With r2SCAN+U, we obtain for CuCoP2O7 [P1] a bulk over shear modulus of 2.62, a longitudinal sound speed of 5.97 km/s, a transverse sound speed of 3.00 km/s, a mean sound speed of 3.36 km/s, a Debye temperature of 451 K and a minimum lattice thermal conductivity of 1.3 W/(m K).
With r2SCAN+rVV10, we obtain for Sb2OF8 [P2/c] a computed least direct gap of 3.35 eV and a computed band gap with spin-orbit coupling of 3.33 eV.
With DFT-r2SCAN, we obtain for SrPt3Zn2 [P6/mmm] a quadrupole coupling size (Zn) of 23.0 MHz and a highest NQR line (Zn) of 6.89 MHz.
Calculations on NaNpBr4 [Imma] with r2SCAN+rVV10 shifted to the HSE06 gap yield a refractive index at long wavelengths of 1.79, an electronic permittivity of 3.21, a refractive index at 589 nm of 1.84, a birefringence at long wavelengths of 0.097, a birefringence at 589 nm of 0.133 and a Abbe number of 20.
With DFT-r2SCAN, we obtain for Sr3Zn4 [Immm] a permittivity at 633 nm (ε1) of -11 and a permittivity at 633 nm (ε2) of 8.1.
With r2SCAN+rVV10, we obtain for Sr2EuS3 [P-3m1] an energy of formation of -2.48 eV/atom.
With r2SCAN+rVV10, we obtain for Pb3Sn2GeTe6 [C2/m] an electrons per atom (filled shells, Ge 4s) of 1.9, a band centre from the valence band top (filled shells, Ge 4s) of -7.54 eV, an electrons per atom (filled shells, Ge 4p) of 2.1, an electrons per atom (filled shells, Te 5s) of 1.8, a band centre from the valence band top (filled shells, Te 5s) of -11.32 eV and an electrons per atom (filled shells, Te 5p) of 4.3.
With DFT-r2SCAN, we obtain for Y3HfFe8 [R3m] a sizes of spin moments (with spin-orbit coupling, Y) of 0.52 μB, a sizes of spin moments (with spin-orbit coupling, Hf) of 0.82 μB, a sizes of spin moments (with spin-orbit coupling, Fe) of 2.56 μB and a net spin moment (with spin-orbit coupling) of 14.58 μB per formula unit.